Computed values

transition-state theory on optB88-vdW//r2SCAN+rVV10 predicts that the reaction Mo(PhEt)2 → C16H19Mo* + H* (by C-H scission; Mo(PhEt)2 = bis(ethylbenzene)molybdenum) on amorphous WO3 with 4.1 OH per nm² (a model of tungsten's native oxide) (1.46 nm² cell, gas at 10 Pa) (remark: r2SCAN+rVV10 missed its lab check on sticking probabilities; a by-product's leaving isn't counted; a lower path may exist; a structure isn't fully relaxed; an electron probably moves on adsorption; an upper limit; one patch of a glass that a learned potential made; the adsorbed molecule is an ion; with estimated vibrations) has a log10 of the net turnover frequency in s⁻¹ at 150 °C, neglecting competing reactions of -28.1, a log10 of the net turnover frequency in s⁻¹ at 250 °C, neglecting competing reactions of -20.6, a log10 of the net turnover frequency in s⁻¹ at 350 °C, neglecting competing reactions of -15.8 and a log10 of the net turnover frequency in s⁻¹ at 450 °C, neglecting competing reactions of -14.1.
optB88-vdW//r2SCAN+rVV10 gives the reaction GaMe3 → C3H8Ga* + H* (by C-H scission, on the surface's metal atoms; GaMe3 = trimethylgallium) at a full inhibitor layer of aniline (bound by aniline → C6H6N* + ½ H2; 4.5 per nm²) on clean TiN(100) (surface cell area 1.78 nm²) (remark: not checked against measurements; from a constrained structure, not a true saddle) a saddle-point energy relative to the isolated reactants of 1.56 eV, an activation barrier relative to the adsorbed state of 2.11 eV and a transition-state energy difference between the inhibited and uninhibited surfaces (inhibited − uninhibited, each at its best site) of 1.06 eV.
optB88-vdW//r2SCAN+rVV10 gives (1-ethyl-1,4-cyclohexadiene)(ethylbenzene)ruthenium adsorbed on alpha-cristobalite SiO$_2$(101) with 4.9 surface hydroxyls per nm² present as single silanols (surface cell area 1.63 nm²) (remark: not checked against measurements) a molecular E$_{ads}$, negative for exothermic adsorption of -1.16 eV.
transition-state theory on rev-vdW-DF2//r2SCAN+rVV10 predicts that the reaction HfCp(NMe2)3 → Hf(C5H5)(NMe2)2* + NMe2* (HfCp(NMe2)3 = (cyclopentadienyl)tris(dimethylamido)hafnium) at a full inhibitor layer of butyltrihydroxysilane (bound by Si(nBu)(OH)3 → SiC4H11O3* + ½ H2; 5.4 per nm²) on bare tungsten(110) (A = 1.48 nm², P = 10 Pa) (remark: not checked against measurements; a surface atom is drawn up, over an unknown barrier; from a constrained structure, not a true saddle; with estimated vibrations) has a log10 of the rate constant from the adsorbed state in s⁻¹ at 250 °C of -94.3.
transition-state theory on r2SCAN+rVV10 predicts that MoF6 adsorbed on bare rhodium(111) (A = 0.99 nm², P = 10 Pa) (remark: r2SCAN+rVV10's magnetism here may be an artefact) has a base-10 logarithm of the equilibrium fractional coverage of the intact adsorbate at 250 °C, without reactions of 0.0.
transition-state theory on optB88-vdW//r2SCAN+rVV10 predicts that the reaction [C7H8N]* + Ru(EtCp)2 → EtCp* + [C7H8N]Ru(EtCp) (Ru(EtCp)2 = bis(ethylcyclopentadienyl)ruthenium) at a full inhibitor layer of p-toluidine (bound by toluidine → C7H8N* + ½ H2; 4.0 per nm²) on bare copper(111) (A = 1.48 nm², P = 10 Pa) (remark: not checked against measurements; a higher saddle may lie on the way; a surface atom is drawn up, over an unknown barrier; an inhibitor lifts off the surface, over an unknown barrier; from a constrained structure, not a true saddle; the products lie above the transition state; with estimated vibrations) has a log10 of the net turnover frequency in s⁻¹ at 150 °C, neglecting competing reactions of -44.8, a log10 of the net turnover frequency in s⁻¹ at 250 °C, neglecting competing reactions of -35.6 and a log10 of the net turnover frequency in s⁻¹ at 350 °C, neglecting competing reactions of -29.4.
optB88-vdW//r2SCAN+rVV10 gives MoCl5 adsorbed on a full inhibitor layer of (dimethylamino)trimethylsilane (bound by SiMe3(NMe2) → SiC5H14N* + ½ H2; 2.2 per nm²) on bare Ru(10-10) (0.92 nm² cell) (remark: not checked against measurements; its electronic state is in doubt; r2SCAN+rVV10's magnetism here may be an artefact) a molecular E$_{ads}$, negative for exothermic adsorption of -5.04 eV.
r2SCAN+rVV10 predicts that Mo(CO)6 adsorbed on a full inhibitor layer of hexanethiol (bound by HexSH → C6H13S* + ½ H2; 5.9 per nm²), less one molecule per cell, on bare molybdenum(110) (surface cell area 1.54 nm²) (remark: not checked against measurements; the reference layer relaxed to a lower form) has a molecular E$_{ads}$, negative for exothermic adsorption of -0.51 eV.
HSE06-D3(BJ)//r2SCAN+rVV10 predicts that the reaction acetone → C3H5O* + H* (as an enolate) on amorphous HfO$_2$ surface with an OH density of 6.7 nm⁻² (surface cell area 1.19 nm²) (remark: r2SCAN+rVV10 missed its lab check on barriers; one patch of a glass that a learned potential made) has an activation barrier relative to the adsorbed state of 0.87 eV and a saddle-point energy relative to the isolated reactants of -0.22 eV.
HSE06-D3(BJ)//r2SCAN+rVV10 predicts that the reaction MoOCl3* + H2 → MoHOCl2* + HCl on model native oxide of copper, Cu$_2$O(100) with 5.6 bridging OH per nm², holding the surface product of O-H* + MoOCl$_4$ → O-MoOCl$_3$* + HCl (surface cell area 1.43 nm²) (remark: not checked against measurements; its electronic state is in doubt; the precursor's own reaction is doubtful) has an activation barrier relative to the adsorbed state of 0.98 eV, a saddle-point energy relative to the isolated reactants of 0.85 eV, a ΔE$_r$ for forming the adsorbed products from the non-interacting reactants of 0.78 eV, a reaction energy including product desorption, relative to the separated reactants of 1.19 eV and an energy of desorption of the volatile product of 0.41 eV.
HSE06-D3(BJ)//r2SCAN+rVV10 gives the reaction O-H* + MoCl5 → O-MoCl4* + HCl at a full inhibitor layer of trimethoxy(phenyl)silane (bound by SiPh(OMe)3 + H* → SiC8H11O2* + CH4O; 1.8 per nm²) on amorphous Al$_2$O$_3$ surface with an OH density of 7.2 nm⁻² (surface cell area 1.11 nm²) (remark: not checked against measurements; one patch of a glass that a learned potential made; the slab has a lower form) a saddle-point energy relative to the isolated reactants of 0.18 eV, an activation barrier relative to the adsorbed state of 1.14 eV, a transition-state energy difference between the inhibited and uninhibited surfaces (inhibited − uninhibited, each at its best site) of 1.62 eV, a ΔE$_r$ for forming the adsorbed products from the non-interacting reactants of -0.38 eV and a reaction energy including product desorption, relative to the separated reactants of -0.49 eV.
transition-state theory on HSE06-D3(BJ)//r2SCAN+rVV10 gives the reaction Mo(CO)2(NO)* + H2 → Mo(CO)(NO)(H2)* + CO on amorphous TiO2 with 4.1 OH per nm², carrying the product of O-H* + Mo(MeCp)(CO)2(NO) → O-Mo(CO)2(NO)* + MeCpH (1.46 nm² cell, gas at 10 Pa) (remark: not checked against measurements; one patch of a glass that a learned potential made; with estimated vibrations) a log10 of the net turnover frequency in s⁻¹ at 150 °C, neglecting competing reactions of -17.8, a log10 of the net turnover frequency in s⁻¹ at 250 °C, neglecting competing reactions of -14.0, a log10 of the net turnover frequency in s⁻¹ at 350 °C, neglecting competing reactions of -11.3 and a log10 of the net turnover frequency in s⁻¹ at 450 °C, neglecting competing reactions of -9.4.
rev-vdW-DF2//r2SCAN+rVV10 gives bis(ethylbenzene)molybdenum adsorbed on OH-terminated wz-CoO(0001), 5.7 bridge-bonded OH per nm², a model for cobalt's native oxide (surface cell area 1.40 nm²) (remark: not checked against measurements; this method nearly closes the oxide's gap) a molecular E$_{ads}$, negative for exothermic adsorption of -0.90 eV.
r2SCAN+rVV10 predicts that the reaction O-H* + Hf(NEtMe)4 → O-Hf(NEtMe)3* + HNEtMe (Hf(NEtMe)4 = tetrakis(ethylmethylamido)hafnium) on disordered RuO$_2$ on Ru(0001) with an OH density of 3.8 nm⁻² (ruthenium native-oxide model) (surface cell area 1.57 nm²) (remark: this method missed its lab check on barriers; a lower path may exist; a lower, reacted state exists; a structure isn't fully relaxed; includes a change of the surface's moments; includes a rearrangement of the surface; one patch of a glass that a learned potential made) has an activation barrier relative to the adsorbed state of 0.30 eV.
transition-state theory on ωB97M-V//r2SCAN+rVV10 gives the reaction N-[C6H12BO2]* + HfCl4 → N-HfCl3* + [C6H12BO2]Cl at a full inhibitor layer of pinacolborane (bound by HBpin + H* → BC6H12O2* + H2; 1.7 per nm²), less one molecule per cell, on amorphous Si$_3$N$_4$ surface with 4.3 NH$_2$ nm⁻² and 4.3 NH nm⁻² (A = 1.16 nm², P = 10 Pa) (remark: not checked against measurements; its edge-sharing tetrahedra may be unusually reactive; one patch of a glass that a learned potential made; the slab has a lower form; with estimated vibrations) a log10 of the net turnover frequency in s⁻¹ at 150 °C, neglecting competing reactions of -14.3, a log10 of the net turnover frequency in s⁻¹ at 250 °C, neglecting competing reactions of -9.0 and a log10 of the net turnover frequency in s⁻¹ at 350 °C, neglecting competing reactions of -5.5.
transition-state theory on optB88-vdW//r2SCAN+rVV10 predicts that the reaction Mo(CO)6 → Mo(CO)5* + CO* on clean TiC(100) (A = 1.21 nm², P = 10 Pa) (remark: r2SCAN+rVV10 missed its lab check on sticking probabilities; the saddle may be that of another motion) has a k$_B$ T² d ln k/dT for the reaction from the adsorbed state at 250 °C of 0.67 eV, a log10 of the rate constant from the adsorbed state in s⁻¹ at 250 °C of 7.6, a base-10 logarithm of the reverse rate coefficient in s⁻¹ at 250 °C of 7.4 and a log10 of the site-normalized forward reaction rate in s⁻¹ at 250 °C, treating the reaction as irreversible of 2.4.